{"formula": "tetragonal Ti2CoAl3(110) surface", "sg": "#99", "case": "4.1 Å film", "xc": "GGA-PBE", "remark": "doubtful: it includes the strain energy of another functional's geometry", "surface energy per unit area [J/m2]": 1.67}